crystal  space group  system  functional  result
indium zirconium nitride InZr$_{3}$N$_{2}$  #194  (10$\bar{1}$0)-oriented surface, outermost layer 0.5 In (out of InZr), subsurface Zr (out of ZrN), N (out of ZrN), In$_{0.5}$Zr (out of InZr) and ZrN  DFT (r2SCAN)  surface energy 1.57 J/m2
cerium thulium sulfide Ce$_{4}$Tm$_{11}$S$_{22}$  #12  (100)-oriented surface, outermost layer S, subsurface Tm and S  DFT (r2SCAN)  work function φ 3.80 eV